DFT results

DFT (LDA) run on MgZnZr2Bi2 (Imma) (remark: doubtful: it includes the strain energy of another functional's geometry) finished: ΔH_mix relative to MgZrBi (P4/nmm) and ZnZrBi (P4/nmm) = 15.55 meV atom⁻¹